First-principles data

| Formula | Space group | Case | Method | Result |
|---|---|---|---|---|
| B20 RhSi | P2₁3, no. 198 | (110) slab, Si termination above RhSi | r²SCAN | outer atoms move out from slab middle (Si) -0.13 Å |
| MgMo₂O₅ | Cmcm, no. 63 | (110) slab, 2 O termination above O | r²SCAN+U | outer atoms move out from slab middle (O) -0.14 Å |
| CaMnSn | P4/nmm, no. 129 | (101) slab, Sn termination above Mn | r²SCAN | outer atoms move out from slab middle (Sn) -0.08 Å |
| TaS₃ | C2/m, no. 12 | (100) slab, 2 S termination above 2 S and 2 S | r²SCAN+rVV10 | outer atoms move out from slab middle (S) 0.01 Å |
| Nd₂US₅ | Pnma, no. 62 | (011) slab, Nd termination above S | r²SCAN | outer atoms move out from slab middle (Nd) -0.35 Å |
| MnCoGa2 | P4/mmm | (102) surface, ending in Ga over MnCo | r²SCAN | outer atoms move out from slab middle (Ga) 0.12 Å |
| chalcopyrite InGaP₂ | - | (101) slab, a half-occupied layer of P termination above In | r²SCAN | outer atoms move out from slab middle (P) -0.35 Å |
| LuAlO₃ perovskite | - | (001) slab, 2 O termination above O | r²SCAN | outer atoms move out from slab middle (O) -0.16 Å |
| BiInO₄ | P2/c, no. 13 | (010) slab, 2 O termination above In | r²SCAN | outer atoms move out from slab middle (O) 0.04 Å |
| V2Al5Ge5 | Cmcm | (001) surface, ending in Al over Ge | r²SCAN | outer atoms move out from slab middle (Al) -0.11 Å |
| Rh3Ga5 | P-1 | (001) surface, ending in Ga over Rh | r²SCAN | outer atoms move out from slab middle (Ga) -0.03 Å |
| rorisite (CaClF) | P4/nmm, no. 129 | (113) slab, Cl termination above Ca | r²SCAN | outer atoms move out from slab middle (Cl) -0.08 Å |
| γ′-Fe₃PdN | - | (110) slab, a half-occupied layer of Fe termination above FePdN | r²SCAN | outer atoms move out from slab middle (Fe) -0.20 Å |
| TaPt₂ | Cmcm, no. 63 | (100) slab, Pt termination above Ta | r²SCAN | outer atoms move out from slab middle (Pt) -0.05 Å |
| Nb(S₂)(P₂S₆) | Cmce, no. 64 | (111) slab, S termination above 2 S | r²SCAN+rVV10 | outer atoms move out from slab middle (S) 0.19 Å |
| PbSe₂ | I4/mcm, no. 140 | (101) slab, a half-occupied layer of Pb termination above Se | r²SCAN+rVV10 | outer atoms move out from slab middle (Pb) -0.34 Å |